MoN₂Ti (112̄0) in P6̄m2, #187, 7.1 Å film; DFT (PBE); E_vac − E_F: 3.97 eV
S₄SnTa in P2/m, #10, 2D sheet, 1 layer; DFT-LDA; E_vac − E_F: 5.81 eV
titanium disulfide (TiS₂) in P3̄m1, #164, 2D sheet, 5 layers; SCAN; E_vac − E_F: 5.97 eV
vanadium diantimonide (VSb₂) in I4/mcm, #140, (101)-oriented surface, 4.2 Å film; DFT (PBEsol); E_vac − E_F: 4.21 eV
MnPTe₃, 2D sheet; HSEsol (remark: doubtful: this k-mesh is coarse for a metal); E_vac − E_F: 4.91 eV
lutetium (Lu) in P6₃/mmc, #194, (0001)-oriented surface, 10.7 Å film; r2SCAN+SOC; E_vac − E_F: 3.50 eV [measured: Lu (hcp, P63/mmc): work function = 3.3 eV]
TiSTe, Cl substituting for S in a sheet, under +3% of biaxial strain in its plane, 1 in 12; DFT (PBE) (remark: doubtful); E_vac − E_F: 4.86 eV
CoCu₃ (112̄0) in R3̄m, #166, 7.5 Å film; DFT (PBEsol); E_vac − E_F: 4.54 eV
TiPtSiGe in Pmn21, (100) surface, 5.5 Å film; DFT (PBE); E_vac − E_F: 4.36 eV
Ta2AsP in Imm2, (010) surface, 6.7 Å film; DFT-LDA; E_vac − E_F: 4.95 eV
MgN₂Ta, slab cut parallel to the (110) plane, about 9 Å thick ({100} on the underlying cubic axes); WC (remark: doubtful); E_vac − E_F: 2.76 eV
HgPt₃ (111) in Pm3̄m, #221, 4.6 Å film; DFT (PBEsol); E_vac − E_F: 5.28 eV